Calculated properties

- Ba4Ga3Pt [Pmm2, #25]: PBEsol + spin-orbit coupling critical temperature for superconductivity with Coulomb parameter μ* = 0.10 3.5 K, critical temperature for superconductivity with Coulomb parameter μ* = 0.16 2.1 K
- In2Se2Te2Zn [C2, #5]: r2SCAN and r2SCAN+rVV10 (remark: signs depend on the cell's orientation) ionic contribution to the electro-optic coefficient r12 -1.70 pm/V, ionic contribution to the electro-optic coefficient r61 0.24 pm/V, ionic contribution to the electro-optic coefficient r43 0.82 pm/V, ionic contribution to the electro-optic coefficient r32 0.41 pm/V, ionic contribution to the electro-optic coefficient r22 -0.22 pm/V, ionic contribution to the electro-optic coefficient r41 0.42 pm/V
- BaSr2F6 [I4/mmm]: r²SCAN high-frequency relative permittivity 2.21, ionic dielectric constant 4.91, refractive index n 1.48, optical anisotropy Δn 0.002, R (below Eg) 0.038, αel 10.7 Å³ per formula unit
- rocksalt CsH: r2SCAN+rVV10 (remark: without LO-TO splitting) maximum zone-center phonon frequency (no LO-TO splitting) 438 cm-1